First-principles data

With DFT (LDA), we obtain for a Ga_Si center in HP3-silicon disulfide (1 in every 8 substituted) (remark: doubtful: the moment doesn't fit the electron count, so bands are partly filled on this k-mesh) a theoretical maximum bandgap in the neighbourhood of the Fermi energy of 3.228 eV and a theoretical energy gap between occupied and unoccupied states of 0.000 eV. With DFT (LDA), we obtain for a (010) slab of Pb4SSe3 [#12] (8.6 Å thick film) a theoretical band gap of 0.93 eV. Calculations on a V_Sc^× center in WSc2Ba3O9 [#164] (30-atom host supercell) with DFT (LDA) yield a net μ_spin per cell of 2.941 μB and a maximum local spin moment of 0.751 μB. With DFT (r2SCAN), we obtain for Sc6Y6ON11 [#2] (close dopant pair) a d_min(O–O) of 3.191 angstrom.